DFT results

At the HSE06+D3(BJ) level, Zr$_{3}$Se$_{2}$Te$_{4}$ in P-3m1, #164 shows an elastic constant C$_{33}$ of 65.47 GPa, an elastic constant C$_{44}$ of 25.90 GPa and a Hill-averaged Poisson ratio of 0.186. At the GGA-PBEsol level, NaInHfF$_{6}$ in P312, #149 shows an elastic constant C$_{33}$ of 21.94 GPa, an elastic constant C$_{44}$ of 8.46 GPa, a Hill-averaged Poisson ratio of 0.351, a longitudinal sound velocity v$_{l}$ (polycrystalline) of 2.766 km/s, an isotropic aggregate V$_{S}$ of 1.325 km/s and a Θ$_{D}$ (elastic) of 168.4 K. At the r²SCAN level, Ru$_{4}$Ni$_{5}$ in I4/mmm, #139 (constrained to the Fe$_{4}$Ni$_{5}$ lattice) shows an elastic constant C$_{33}$ of 537.6 GPa, an elastic constant C$_{44}$ of 216.8 GPa, a Hill-averaged Poisson ratio of 0.314, a longitudinal sound velocity v$_{l}$ (polycrystalline) of 7.011 km/s, an isotropic aggregate V$_{S}$ of 3.654 km/s and a Θ$_{D}$ (elastic) of 544.5 K. At the r²SCAN level, Hf$_{3}$TaBi$_{2}$As$_{2}$ in P3m1, #156 (constrained to the Hf$_{3}$ZrBi$_{2}$As$_{2}$ lattice) shows an elastic constant C$_{33}$ of 163.0 GPa, an elastic constant C$_{44}$ of 86.52 GPa, a Hill-averaged Poisson ratio of 0.282, a longitudinal sound velocity v$_{l}$ (polycrystalline) of 3.819 km/s, an isotropic aggregate V$_{S}$ of 2.104 km/s and a Θ$_{D}$ (elastic) of 246.9 K. According to GGA-PBEsol, CSi$_{4}$ in I4$_{1}$/amd, #141 has an elastic constant C$_{33}$ of 213.1 GPa, an elastic constant C$_{44}$ of 89.84 GPa, a Hill-averaged Poisson ratio of 0.264, a theoretical Vickers hardness (H$_{v}$, empirical model) of 10.11 GPa, a longitudinal sound velocity v$_{l}$ (polycrystalline) of 8.886 km/s and an isotropic aggregate V$_{S}$ of 5.031 km/s. According to GGA-PBEsol, RhCu$_{3}$Al$_{6}$ in P3m1, #156 has an elastic constant C$_{33}$ of 301.4 GPa, an elastic constant C$_{44}$ of 74.95 GPa, a Hill-averaged Poisson ratio of 0.236, a longitudinal sound velocity v$_{l}$ (polycrystalline) of 6.713 km/s, an isotropic aggregate V$_{S}$ of 3.945 km/s and a Θ$_{D}$ (elastic) of 531.2 K. According to GGA-PBEsol, W4Ni3 in P6/mmm has an elastic constant C$_{33}$ of 602.8 GPa, an elastic constant C$_{44}$ of 100.9 GPa and a Hill-averaged Poisson ratio of 0.373. According to GGA-PBEsol, CoPdSi$_{4}$ in P4/mmm, #123 has an elastic constant C$_{33}$ of 211.0 GPa, an elastic constant C$_{44}$ of 73.94 GPa, a Hill-averaged Poisson ratio of 0.355, a longitudinal sound velocity v$_{l}$ (polycrystalline) of 6.534 km/s, an isotropic aggregate V$_{S}$ of 3.099 km/s and a Θ$_{D}$ (elastic) of 430.9 K. According to GGA-PBEsol, CaTiH$_{4}$ in R-3m, #166 has an elastic constant C$_{33}$ of 187.5 GPa, an elastic constant C$_{44}$ of 55.73 GPa, a Hill-averaged Poisson ratio of 0.260, a longitudinal sound velocity v$_{l}$ (polycrystalline) of 7.369 km/s, an isotropic aggregate V$_{S}$ of 4.198 km/s and a Θ$_{D}$ (elastic) of 664.1 K. According to GGA-PBEsol, Ba$_{2}$Pd$_{6}$SiAs in R-3m, #166 has an elastic constant C$_{33}$ of 137.3 GPa, an elastic constant C$_{44}$ of 21.96 GPa, a Hill-averaged Poisson ratio of 0.375, a longitudinal sound velocity v$_{l}$ (polycrystalline) of 4.101 km/s, an isotropic aggregate V$_{S}$ of 1.834 km/s and a Θ$_{D}$ (elastic) of 224.2 K. At the GGA-PBEsol level, MgNi5Sn in P4/mmm shows an elastic constant C$_{33}$ of 220.9 GPa, an elastic constant C$_{44}$ of 73.99 GPa and a Hill-averaged Poisson ratio of 0.364. According to r²SCAN, Ba$_{2}$HfTaO$_{6}$ in P4/mmm, #123 has an elastic constant C$_{33}$ of 363.7 GPa, an elastic constant C$_{44}$ of 85.07 GPa, a Hill-averaged Poisson ratio of 0.272, a longitudinal sound velocity v$_{l}$ (polycrystalline) of 6.077 km/s, an isotropic aggregate V$_{S}$ of 3.403 km/s and a Θ$_{D}$ (elastic) of 466.9 K. At the r²SCAN level, CoNiGeSi$_{3}$ in R3m, #160 shows an elastic constant C$_{33}$ of 272.9 GPa, an elastic constant C$_{44}$ of 64.27 GPa, a Hill-averaged Poisson ratio of 0.305, a longitudinal sound velocity v$_{l}$ (polycrystalline) of 6.678 km/s, an isotropic aggregate V$_{S}$ of 3.540 km/s and a Θ$_{D}$ (elastic) of 498.9 K. According to GGA-PBEsol, Zr$_{4}$CuNi in I422, #97 has an elastic constant C$_{33}$ of 157.7 GPa, an elastic constant C$_{44}$ of 26.23 GPa, a Hill-averaged Poisson ratio of 0.404, a longitudinal sound velocity v$_{l}$ (polycrystalline) of 4.600 km/s, an isotropic aggregate V$_{S}$ of 1.850 km/s and a Θ$_{D}$ (elastic) of 238.1 K. According to r²SCAN, GaBAs2 in R3m has an elastic constant C$_{33}$ of 236.3 GPa, an elastic constant C$_{44}$ of 58.55 GPa, a Hill-averaged Poisson ratio of 0.212, a theoretical Vickers hardness (H$_{v}$, empirical model) of 10.16 GPa, a longitudinal sound velocity v$_{l}$ (polycrystalline) of 5.904 km/s and an isotropic aggregate V$_{S}$ of 3.570 km/s. At the HSE level, Nb$_{4}$Ni$_{3}$ in P6/mmm, #191 (constrained to the Nb$_{4}$Au$_{3}$ lattice) shows an elastic constant C$_{33}$ of 196.2 GPa, an elastic constant C$_{44}$ of 49.98 GPa, a Hill-averaged Poisson ratio of 0.175, a longitudinal sound velocity v$_{l}$ (polycrystalline) of 4.617 km/s, an isotropic aggregate V$_{S}$ of 2.897 km/s and a Θ$_{D}$ (elastic) of 364.1 K. According to GGA-PBEsol, Li$_{2}$MnCl$_{4}$ in I-4, #82 has an elastic constant C$_{33}$ of 20.97 GPa, an elastic constant C$_{44}$ of 8.42 GPa and a Hill-averaged Poisson ratio of 0.375. At the GGA-PBEsol level, SnTe$_{2}$ in I4/mcm, #140 shows an elastic constant C$_{33}$ of 49.41 GPa, an elastic constant C$_{44}$ of 24.73 GPa and a Hill-averaged Poisson ratio of 0.342. At the r²SCAN level, CaTl$_{2}$Bi$_{2}$ in P6$_{3}$/mmc, #194 shows an elastic constant C$_{33}$ of 45.04 GPa, an elastic constant C$_{44}$ of 9.66 GPa, a Hill-averaged Poisson ratio of 0.324, a longitudinal sound velocity v$_{l}$ (polycrystalline) of 2.374 km/s, an isotropic aggregate V$_{S}$ of 1.212 km/s and a Θ$_{D}$ (elastic) of 121.8 K. According to r²SCAN, AlNiO$_{3}$ in R3c, #161 has an elastic constant C$_{33}$ of 413.4 GPa, an elastic constant C$_{44}$ of 107.7 GPa, a largest atomic spin magnetic moment of 0.924 Bohr magnetons, a Hill-averaged Poisson ratio of 0.297, a longitudinal sound velocity v$_{l}$ (polycrystalline) of 8.836 km/s and an isotropic aggregate V$_{S}$ of 4.748 km/s. According to GGA-PBEsol, NbMoSi$_{2}$C$_{4}$ in P3m1, #156 has an elastic constant C$_{33}$ of 396.9 GPa, an elastic constant C$_{44}$ of 45.24 GPa, a Hill-averaged Poisson ratio of 0.331, a longitudinal sound velocity v$_{l}$ (polycrystalline) of 7.853 km/s, an isotropic aggregate V$_{S}$ of 3.946 km/s and a Θ$_{D}$ (elastic) of 578.2 K. According to GGA-PBEsol, ordered Al$_{0.2}$Sc$_{0.8}$N in I4/m, #87 has an elastic constant C$_{33}$ of 408.0 GPa, an elastic constant C$_{44}$ of 175.1 GPa, a Hill-averaged Poisson ratio of 0.203, a longitudinal sound velocity v$_{l}$ (polycrystalline) of 10.02 km/s, an isotropic aggregate V$_{S}$ of 6.119 km/s and a Θ$_{D}$ (elastic) of 913.3 K. According to GGA-PBEsol, ZnMg$_{5}$Se$_{4}$Te$_{2}$ in P3m1, #156 has an elastic constant C$_{33}$ of 74.58 GPa, an elastic constant C$_{44}$ of 12.26 GPa, a Hill-averaged Poisson ratio of 0.355, a longitudinal sound velocity v$_{l}$ (polycrystalline) of 4.114 km/s, an isotropic aggregate V$_{S}$ of 1.949 km/s and a Θ$_{D}$ (elastic) of 215.8 K. At the GGA-PBEsol level, Sr$_{2}$ZnO$_{3}$ in P-3m1, #164 (constrained to the Ca$_{2}$ZnO$_{3}$ lattice) shows an elastic constant C$_{33}$ of 292.4 GPa, an elastic constant C$_{44}$ of 109.4 GPa, a Hill-averaged Poisson ratio of 0.367, a longitudinal sound velocity v$_{l}$ (polycrystalline) of 6.748 km/s, an isotropic aggregate V$_{S}$ of 3.093 km/s and a Θ$_{D}$ (elastic) of 451.2 K.